First-principles data

We ran r2SCAN ΔSCF on r2SCAN+rVV10 geometries on a Cl atom (bonded to Si, and to Ti of the surface; one of 2 alike) of intact adsorbed SiH2Cl2 on clean TiN(100) slab (coverage 0.86 per nm²) (remark: not checked against measurements; at best metastable, as a reacted form is lower) and found that its core-level Cl 2p3/2 binding-energy shift (relative to Cl bonded to Si in gaseous SiH2Cl2, after adding the adsorbate-free surface's work function) is -3.81 eV, its initial-state part of the Cl 2p3/2 shift (relative to Cl bonded to Si in gaseous SiH2Cl2, after adding the adsorbate-free surface's work function) is -1.15 eV and its final-state (screening) part of the Cl 2p3/2 shift (relative to Cl bonded to Si in gaseous SiH2Cl2, after adding the adsorbate-free surface's work function) is -2.66 eV.

We ran RPBE ΔSCF on r2SCAN+rVV10 geometries on a Cl atom (bonded to Si; one of 3 alike) of intact adsorbed SiCl4 on Ir(111), with a quarter layer of O in fcc hollows (2×2) (coverage 0.98 per nm²) (remark: not checked against measurements; at best metastable, as a reacted form is lower) and found that its core-level Cl 2p3/2 binding-energy shift (relative to Cl bonded to Si in gaseous SiCl4, after adding the adsorbate-free surface's work function) is -1.01 eV.

We ran RPBE ΔSCF on r2SCAN+rVV10 geometries on a Cl atom (bonded to 3 Mo of the surface; one of 3 alike) of reacted SiCl4 (split into ClSi (on Mo) and 3 × Cl (on Mo)) on bare Mo(110) surface (coverage 0.89 per nm²) (remark: not checked against measurements; other products may be lower) and found that its core-level Cl 2p3/2 binding-energy shift (relative to Cl bonded to Si in gaseous SiCl4, after adding the adsorbate-free surface's work function) is -2.84 eV.

When a Cl atom (in ClH2Si; bonded to Si, and to Ta of the surface) of reacted SiH2Cl2 (split into ClH2Si (on Ta) and Cl (on Ta)) on bare cubic TaN(100), distorted (coverage 0.65 per nm²) is calculated with r2SCAN ΔSCF on r2SCAN+rVV10 geometries (remark: not checked against measurements; the thin slab distorts; the surface is metastable, as it has a lower form; the slab is probably too thin, so it may be 0.4 eV off; other products may be lower), the core-level Cl 2p3/2 binding-energy shift (relative to Cl bonded to Si in gaseous SiH2Cl2, after adding the adsorbate-free surface's work function) is -3.08 eV, the initial-state part of the Cl 2p3/2 shift (relative to Cl bonded to Si in gaseous SiH2Cl2, after adding the adsorbate-free surface's work function) is -0.45 eV and the final-state (screening) part of the Cl 2p3/2 shift (relative to Cl bonded to Si in gaseous SiH2Cl2, after adding the adsorbate-free surface's work function) is -2.63 eV.

We ran RPBE ΔSCF on r2SCAN+rVV10 geometries on a Cl atom (in Cl4Mo; bonded to Mo, and to 2 Ru of the surface; one of 2 alike) of the adsorbed product of the step MoCl5 → MoCl4* + Cl* on bare Ru(0001) surface (coverage 0.99 per nm²) (remark: not checked against measurements; the product may have lower forms) and found that its core-level Cl 2p3/2 binding-energy shift (relative to Cl bonded to H in gaseous HCl, after adding the adsorbate-free surface's work function) is -3.47 eV.

When a Cl atom (bonded to Mo, and to Si of the surface; one of 2 alike) of intact adsorbed MoOCl4 on clean NiSi(010) (Pnma setting, b the shortest axis) (coverage 0.89 per nm²) is calculated with RPBE ΔSCF on r2SCAN+rVV10 geometries (remark: not checked against measurements; the thin slab distorts; the surface is metastable, as it has a lower form; at best metastable, as a reacted form is lower), the core-level Cl 2p3/2 binding-energy shift (relative to Cl bonded to Mo in gaseous MoOCl4, after adding the adsorbate-free surface's work function) is -2.14 eV.

We ran PBEsol ΔSCF on r2SCAN+rVV10 geometries on a Cl atom (bonded to Ta; Cl-Ta 2.35 Å) of intact adsorbed TaCl5 on a-InGaZnO4 with OH coverage of 6.9 nm⁻² (coverage 0.86 per nm²) (remark: not checked against measurements; one small patch, and a learned potential made the glass; the surface is metastable, as it has a lower form; at best metastable, as a reacted form is lower; a bond of the surface opens) and found that its core-level Cl 2p3/2 binding-energy shift (relative to Cl bonded to Ta in gaseous TaCl5, 2.27 Å from its heavy neighbour) is -3.23 eV.

When a Cl atom (in CH3AlCl; bonded to Al, and to Si of the surface) of reacted AlMe2Cl (split into CH3AlCl (on Co and Si) and CH3 (on Si)) on CoSi2(111) (bare, Si-Co-Si termination) (coverage 0.91 per nm²) is calculated with PBEsol ΔSCF on r2SCAN+rVV10 geometries (remark: not checked against measurements; other products may be lower), the core-level Cl 2p3/2 binding-energy shift (relative to Cl bonded to Al in gaseous AlMe2Cl, after adding the adsorbate-free surface's work function) is -1.05 eV.

When a Cl atom (bonded to Hf, and to Cu of the surface) of intact adsorbed HfCp2Cl2 on bare Cu(111) (coverage 1.14 per nm²) is calculated with r2SCAN ΔSCF on r2SCAN+rVV10 geometries (remark: not checked against measurements), the core-level Cl 2p3/2 binding-energy shift (relative to Cl bonded to Hf in gaseous HfCp2Cl2, after adding the adsorbate-free surface's work function) is -0.43 eV, the initial-state part of the Cl 2p3/2 shift (relative to Cl bonded to Hf in gaseous HfCp2Cl2, after adding the adsorbate-free surface's work function) is 1.62 eV and the final-state (screening) part of the Cl 2p3/2 shift (relative to Cl bonded to Hf in gaseous HfCp2Cl2, after adding the adsorbate-free surface's work function) is -2.05 eV.

When a Cl atom (bonded to Zr; one of 3 alike) of intact adsorbed ZrCl4 on amorphous Al2O3 surface at a coverage of 7.2 F atoms per nm² (coverage 0.90 per nm²) is calculated with r2SCAN ΔSCF on r2SCAN+rVV10 geometries (remark: not checked against measurements; one small patch, and a learned potential made the glass; the surface is metastable, as it has a lower form; a bond of the surface opens), the core-level Cl 2p3/2 binding-energy shift (relative to Cl bonded to Zr in gaseous ZrCl4) is -1.13 eV, the initial-state part of the Cl 2p3/2 shift (relative to Cl bonded to Zr in gaseous ZrCl4) is -0.30 eV and the final-state (screening) part of the Cl 2p3/2 shift (relative to Cl bonded to Zr in gaseous ZrCl4) is -0.83 eV.

We ran PBEsol ΔSCF on r2SCAN+rVV10 geometries on a Cl atom (in Cl4Ta; bonded to Ta; accepting an H bond from O) of the adsorbed product of the step O-H* + TaCl5 → O-TaCl4* + HCl on hydroxyl-covered monoclinic HfO2(001) with a bridging OH density of 7.6 × 10¹⁴ cm⁻² (coverage 0.95 per nm²) (remark: not checked against measurements; the product may have lower forms) and found that its core-level Cl 2p3/2 binding-energy shift (relative to Cl bonded to Ta in gaseous TaCl5, the mean over its unlike such atoms) is -2.73 eV.

When a Cl atom (in ClMoO2; bonded to Mo) of the adsorbed product of the step MoO2Cl2 → MoO2Cl* + Cl* on clean bixbyite In2O3(111) surface (coverage 0.56 per nm²) is calculated with r2SCAN ΔSCF on r2SCAN+rVV10 geometries (remark: not checked against measurements; the product may have lower forms), the core-level Cl 2p3/2 binding-energy shift (relative to Cl bonded to Mo in gaseous MoO2Cl2) is -1.34 eV, the initial-state part of the Cl 2p3/2 shift (relative to Cl bonded to Mo in gaseous MoO2Cl2) is -0.27 eV and the final-state (screening) part of the Cl 2p3/2 shift (relative to Cl bonded to Mo in gaseous MoO2Cl2) is -1.07 eV.

We ran RPBE ΔSCF on r2SCAN+rVV10 geometries on a Cl atom (in Cl4Mo; bonded to Mo, and to Rh of the surface; one of 2 alike) of the adsorbed product of the step MoCl5 → MoCl4* + Cl* on bare Rh(111) surface (coverage 1.01 per nm²) (remark: not checked against measurements; the product may have lower forms) and found that its core-level Cl 2p3/2 binding-energy shift (relative to Cl bonded to H in gaseous HCl, after adding the adsorbate-free surface's work function) is -3.97 eV.

When a Cl atom (in Cl3H2MoO2; bonded to Mo; one of 3 alike) of the adsorbed product of the step O-MoOCl3* + H2O → O-MoCl3(OH)2* (earlier: MoOCl4 binds at O-H and loses Cl as HCl) on SiO2(101) (α-cristobalite, single SiOH: 4.9 nm⁻²) (coverage 0.61 per nm²) is calculated with HSE06 ΔSCF on r2SCAN+rVV10 geometries (remark: not checked against measurements; the product may have lower forms), the core-level Cl 2p3/2 binding-energy shift (relative to Cl bonded to Mo in gaseous MoOCl4) is -1.00 eV.

When a Cl atom (in BCl2; bonded to B; one of 2 alike) of the adsorbed product of the step Si-H* + BCl3 → Si-BCl2* + HCl on dimerized Si(100) (2×1) with a monolayer of H, one on each dimer atom (coverage 0.85 per nm²) is calculated with r2SCAN ΔSCF on r2SCAN+rVV10 geometries (remark: not checked against measurements; the product may have lower forms), the core-level Cl 2p3/2 binding-energy shift (relative to Cl bonded to B in gaseous BCl3) is -2.17 eV, the initial-state part of the Cl 2p3/2 shift (relative to Cl bonded to B in gaseous BCl3) is -0.22 eV and the final-state (screening) part of the Cl 2p3/2 shift (relative to Cl bonded to B in gaseous BCl3) is -1.95 eV.

When a Cl atom (bonded to Ge of the surface) of the adsorbed product of the step HfCl4 → HfCl3* + Cl* on p(2×2) asymmetric-dimer reconstruction of clean Ge(100) (coverage 0.78 per nm²) is calculated with r2SCAN ΔSCF on r2SCAN+rVV10 geometries (remark: not checked against measurements; the product may have lower forms), the core-level Cl 2p3/2 binding-energy shift (relative to Cl bonded to Hf in gaseous HfCl4) is -3.19 eV, the initial-state part of the Cl 2p3/2 shift (relative to Cl bonded to Hf in gaseous HfCl4) is -1.05 eV and the final-state (screening) part of the Cl 2p3/2 shift (relative to Cl bonded to Hf in gaseous HfCl4) is -2.14 eV.